DFT results

ωB97X-D3(BJ) predicts that gaseous Si(GeH3)Cl3⁻ (doublet, anion of: trichloro(germyl)silane) has a min. Hirshfeld spin on one Cl atom of 0.05 and a maximum Hirshfeld N_α − N_β on one Cl atom of 0.17.
ωB97X-D3(BJ) predicts that gaseous WPhCl5⁻ (doublet, anion of: pentachloro(phenyl)tungsten) has a min. Hirshfeld spin on one Cl atom of -0.01 and a maximum Hirshfeld N_α − N_β on one Cl atom of 0.07.
ωB97X-D3(BJ) gives gaseous Zr(CF3)Cl3⁻ (doublet, anion of: trichloro(trifluoromethyl)zirconium) a min. Hirshfeld spin on one Cl atom of 0.03 and a maximum Hirshfeld N_α − N_β on one Cl atom of 0.04.
ωB97X-D3(BJ) predicts that gaseous Zr(SiMe3)Cl3⁻ (doublet, anion of: trichloro(trimethylsilyl)zirconium) has a min. Hirshfeld spin on one Cl atom of 0.03 and a maximum Hirshfeld N_α − N_β on one Cl atom of 0.06.
ωB97X-D3(BJ) gives gaseous Si(vinyl)Cl3⁻ (doublet, anion of: trichloro(vinyl)silane) a min. Hirshfeld spin on one Cl atom of 0.05 and a maximum Hirshfeld N_α − N_β on one Cl atom of 0.18.
ωB97X-D3(BJ) predicts that gaseous Hf(SiH3)Cl3⁻ (doublet, anion of: trichloro(silyl)hafnium) has a min. Hirshfeld spin on one Cl atom of 0.03 and a maximum Hirshfeld N_α − N_β on one Cl atom of 0.04.
ωB97X-D3(BJ) predicts that gaseous MoMeCl3⁺ (doublet, cation of: trichloro(methyl)molybdenum) has a min. Hirshfeld spin on one Cl atom of 0.03 and a maximum Hirshfeld N_α − N_β on one Cl atom of 0.08.
ωB97X-D3(BJ) gives gaseous MoFCl3⁻ (quartet, anion of: trichlorofluoromolybdenum) a min. Hirshfeld spin on one Cl atom of 0.11 and a maximum Hirshfeld N_α − N_β on one Cl atom of 0.14.
ωB97X-D3(BJ) predicts that gaseous WFCl2⁻ (quintet, anion of: dichlorofluorotungsten) (remark: a ground state's spin is unsure) has a min. Hirshfeld spin on one Cl atom of 0.14 and a maximum Hirshfeld N_α − N_β on one Cl atom of 0.16.
ωB97X-D3(BJ) predicts that gaseous SnCpCl3⁻ (doublet, anion of: trichloro(cyclopentadienyl)tin) has a min. Hirshfeld spin on one Cl atom of 0.04 and a maximum Hirshfeld N_α − N_β on one Cl atom of 0.20.
ωB97X-D3(BJ) gives gaseous MoFCl5⁻ (doublet, anion of: pentachlorofluoromolybdenum) a min. Hirshfeld spin on one Cl atom of -0.01 and a maximum Hirshfeld N_α − N_β on one Cl atom of 0.06.
ωB97X-D3(BJ) predicts that gaseous Ti(allyl)Cl3⁻ (doublet, anion of: (allyl)trichlorotitanium) has a min. Hirshfeld spin on one Cl atom of 0.02 and a maximum Hirshfeld N_α − N_β on one Cl atom of 0.04.